DFT results

Q: What does RPBE//rev-vdW-DF2 give for the surface step AlH3(N(CH3)3)* → AlH2(N(CH3)3)* + H* on the Al/Ni-terminated NiAl(110) surface?
A: The activation barrier relative to the adsorbed reactant is 0.10 eV and the transition-state energy relative to the gas-phase reactant is -0.95 eV.

Q: What does rev-vdW-DF2 give for the loss of one Si atom from adsorbed SiSiSi to the Ru(0001) surface, leaving Si2* and Si* (remark: this method missed its lab check; an adsorbate's atoms are at most weakly bonded to each other)?
A: The activation barrier relative to the adsorbed reactant is 0.18 eV.

Task: estimate the RPBE//rev-vdW-DF2 result for SiCl* → Cl* + Si* on Mo(321) (remark: the saddle is mainly another motion than the bond's breaking).
Answer: activation barrier relative to the adsorbed reactant 0.03 eV

Task: estimate the rev-vdW-DF2 result for the elementary reaction (CH3)3CN* → CH3C(CH2)(CH3)N* + H* on Si-terminated MoSi2(112) (tetragonal phase) at a preadsorbed Si coverage of 16.9 nm⁻² (supercell area of 1.24 nm²) (remark: this method missed its lab check on clean surfaces' barriers; the surface itself rearranges; the layer rearranges into a lower form than its reference; the layer has a lower arrangement that the search missed; counts from the reactant's rearranged layer).
Answer: activation barrier relative to the adsorbed reactant 2.04 eV and reverse E_a relative to isolated adsorbed products 2.65 eV

Task: estimate the optB88-vdW//rev-vdW-DF2 result for the reaction MoO2(NH)Cl* → MoO2Cl* + NH* on Mo/N-terminated β-Mo2N(001) (remark: the same calculation in rev-vdW-DF2 missed its lab check; the program warned about an electronic state).
Answer: activation barrier relative to the adsorbed reactant 1.06 eV

Q: What does rev-vdW-DF2 give for the reaction NCCN* → CCN* + N* on Rh(211) (remark: this method missed its lab check)?
A: The activation barrier relative to the adsorbed reactant is 0.96 eV.

Task: estimate the rev-vdW-DF2 result for CO2* → CO* + O* on Ir(111) precovered with 3.9 CH/nm² (supercell area of 1.03 nm²) (remark: this method missed its lab check on clean surfaces' barriers).
Answer: activation barrier relative to the adsorbed reactant 0.78 eV, reverse E_a relative to isolated adsorbed products 1.12 eV, transition-state energy relative to the gas-phase reactant 0.56 eV and transition-state energy relative to that on the clean surface, both referenced to the gas phase 0.25 eV

Task: estimate the r2SCAN+rVV10//rev-vdW-DF2 result for loss of one F atom from adsorbed SiFI2 to the surface, forming SiI2* and F*, on Si-terminated TaSi2(10-12) (remark: the same calculation in rev-vdW-DF2 missed its lab check).
Answer: activation barrier relative to the adsorbed reactant 0.62 eV

Task: estimate the rev-vdW-DF2 result for the surface reaction AlH2(N(CH3)3)(ads) → AlH2(ads) + N(CH3)3(ads) on Cu(111) (remark: this method missed its lab check).
Answer: activation barrier relative to the adsorbed reactant 0.78 eV

Task: estimate the RPBE//rev-vdW-DF2 result for HCO* dissociation to CH* + O* on Si-terminated RhSi(011), a MnP-type structure indexed with b < a < c.
Answer: activation barrier relative to the adsorbed reactant 1.26 eV

Task: estimate the r2SCAN+rVV10//rev-vdW-DF2 result for SiI3OCH(CH3)2* → CH3CH(CH3)O* + SiI3* on Si-terminated C54-TiSi2(111) (remark: the same calculation in rev-vdW-DF2 missed its lab check; only an estimate, as no saddle converged).
Answer: activation barrier relative to the adsorbed reactant 0.90 eV and transition-state energy relative to the gas-phase reactant 0.10 eV